Calculated properties

orthorhombic YBO₃(100)/tetragonal CuInSe₂(101) interface
functional: r²SCAN+rVV10 with HSE06 band edges
valence offset (film less substrate): -3.15 eV
conduction offset (film less substrate): 3.23 eV

F-43m ScNiSb(110) on Pca21 ZrO2(110)
functional: r²SCAN+rVV10 with HSE06 band edges
valence offset (film less substrate): 4.16 eV
conduction offset (film less substrate): -0.981 eV

rhombohedral MgPSe₃(0001)/hexagonal LiO(0001)
functional: r²SCAN+rVV10
work of separation: 0.335 J/m²
shortest distance across: 2.62 Å
interface dipole: 0.726 eV

NiCuAl₃ (P2/m)
functional: r2SCAN
energy of formation: -0.45 eV/atom

ZnWO₄(010)/Cd(0001) interface
functional: r²SCAN+rVV10 with HSE06 band edges
electron barrier: 0.391 eV

Ir on ZnS(110)
functional: r2SCAN
interface energy: 1.80 J/m²

La-ended La₂SiO₅(010)/Ni(001) interface
functional: r²SCAN+rVV10
remark: this method failed a lab check: a work of adhesion's change between two substrates
work of separation: 1.29 J/m²
work of adhesion (at most twice the metal's surface energy): 1.29 J/m²
contact angle: 124 degrees

Pmmn RuB2(001) on Pm-3m BaZrO3(100)
functional: r²SCAN+rVV10
shortest distance across: 2.11 Å
interface dipole: 0.0676 eV

Ta3C2 (R-3m)
functional: r2SCAN
bulk modulus: 292 GPa

F-43m ScAuSn(110) on F-43m Li2AgSb(110)
functional: r²SCAN+rVV10 with HSE06 band edges
valence offset (film less substrate): -0.0581 eV
conduction offset (film less substrate): -0.568 eV

cubic ScS(100)/α2-Ti₃Al(101̄0)
functional: r²SCAN+rVV10
work of separation: 1.99 J/m²
shortest distance across: 2.40 Å
contact potential: -0.748 eV

rock-salt MgO(100)/trigonal Ge₂Sb₂Te₅(0001) interface
functional: r²SCAN+rVV10 with HSE06 band edges
valence offset (film less substrate): -1.65 eV
conduction offset (film less substrate): 4.71 eV

monolayer MoTe2 on Ti(0001)
functional: r²SCAN+rVV10
unrelaxed work of separation: 1.69 J/m²
spacing: 2.53 Å
work function of the contact: 4.60 eV
change of vacuum level on adding the sheet: -0.323 eV

P4/mmm TiAlN2(001) [rock salt (100)] on Pm-3m KZnF3(110), fit 3
functional: r²SCAN+rVV10 with HSE06 band edges
remark: this method failed a lab check: a barrier's change between two metals on one substrate
electron barrier: 1.89 eV
hole barrier: 4.49 eV

tetragonal ZrAl₃(001) on tetragonal BaTiO₃(100)
functional: r²SCAN+rVV10 with HSE06 band edges
remark: this method failed a lab check: a barrier's change between two metals on one substrate
electron barrier: 0.176 eV
hole barrier: 3.11 eV

fcc Al(100)/orthorhombic SrHfO₃(001), fit 4
functional: r²SCAN+rVV10
remark: this method failed a lab check: work of separation
work of separation: 1.34 J/m²

cubic ZrN(100)/fcc Cu(110), fit 4
functional: r²SCAN+rVV10
work of separation: 2.09 J/m²
shortest distance across: 2.10 Å
contact potential: -2.40 eV

CoB (cobalt monoboride) (I4₁/amd)
functional: r2SCAN
remark: the magnetic order is undecided
largest atomic moment: 0.34 μB
magnetisation: 0.23 T
size of the spin polarisation at Fermi level: 26 %
lead of parallel spins over the best other order: 1.8 meV per magnetic atom

ErOsIr (Imma), (301)-oriented surface
functional: r2SCAN
surface energy: 2.31 J/m2

fcc Co(110) on rhombohedral CuAlO₂(011̄2)
functional: r²SCAN+rVV10 with HSE06 band edges
remark: this method failed a lab check: a barrier's change between two metals on one substrate
electron barrier: 1.64 eV
hole barrier: 1.85 eV

Ta(110) on KTaO3(110) (cubic perovskite structure)
functional: r²SCAN+rVV10
spacing: 1.38 Å

tetragonal SnO₂(100)/orthorhombic CsS(011) interface
functional: r²SCAN+rVV10 with HSE06 band edges
valence offset (film less substrate): -2.89 eV
conduction offset (film less substrate): -2.74 eV

orthorhombic LaCrO₃(001)/rhombohedral LaAlO₃(101̄4) interface
functional: r²SCAN+rVV10 with HSE06 band edges
valence offset (film less substrate): 0.865 eV
conduction offset (film less substrate): 0.0283 eV

cubic CuBr(111)B/hexagonal ZnS(0001)A [4H polytype], fit 2
functional: r²SCAN+rVV10
work of separation: 1.35 J/m²
shortest distance across: 2.16 Å
interface dipole: 0.296 eV